DFT results

1. a free-standing (100) film of 6 cation layers cut from polar orthorhombic (Pca21) ZrO2, polar axis c, 1×2 cell, bare, doped with 1 Ce for Zr per 51 Å² cell, dopants in the second cation layer: LDA on r²SCAN+rVV10 geometries (remark: the same calculation in r2SCAN+rVV10 missed its lab check; the doped film is only metastable with the dopants in the middle) ΔE_seg(Ce) relative to the middle of the film, < 0 if favorable -0.059 eV per Ce